Simulation summary

MACE-MPA-0 (machine-learned potential) run on AcCd2BiO6 [R3], R3 order with 62% unlike pairs finished: energy per atom referenced to the R3-ordered phase with 71% unlike pairs = 7.367 meV per atom
EAM (force field) run on TiFePd2 [I4/mmm] finished: Voigt–Reuss–Hill shear modulus = 41.95 GPa, Hill Young's modulus E_H = 115.4 GPa, elastic constant C11 = 177.2 GPa, elastic constant C12 = 144.0 GPa, elastic constant C13 = 138.4 GPa, elastic constant C33 = 186.9 GPa
HSE06 hybrid DFT run on Sn2Pb2SSe3 [P3m1, no. 156], 1.5 GPa finished: calculated minimum direct band gap = 1.133 eV
DFT-LDA run on Ba2LuInAu2Te6 [C2/m, no. 12] (remark: doubtful: it includes the strain energy of another functional's geometry) finished: ΔH_f = -0.93 eV per atom
rev-vdW-DF2 run on H2Cd2O3 [P-3m1, no. 164] finished: average volume per atom = 11.3 Å³/atom
DFT (PBEsol) run on CoAg3Al3 [R3m] (remark: doubtful) finished: DOS spin polarization near E_F = -32.65 %
r²SCAN+D3(BJ) run on AsFCl2 [Cm, no. 8], 4 GPa (remark: doubtful: it relaxed to a cell whose proportions differ from the given one's by over 8%) finished: electron effective mass m* = 0.77 m₀
TASK run on BaCuGa3 [I4mm, no. 107], under biaxial strain of +2.4% in the (001) plane finished: calculated VBM–CBM gap = 0.00 eV
r2SCAN meta-GGA run on MgBeHg4S6 [Cm, no. 8] finished: electron effective mass m* = 0.15 m₀
DFT (PBEsol) run on Sc2NbSbO8 [Cmmm], on the lattice of Sc2BiSbO8 finished: bulk modulus B_0 = 154 GPa
PET-OMAD-S (machine-learned potential) run on PtAlO4 [Cmmm, no. 65] finished: average volume per atom = 9.9 Å³/atom
HSE06 hybrid DFT run on Cs2LiNF6 [Fm-3m, no. 225] finished: calculated VBM–CBM gap = 4.11 eV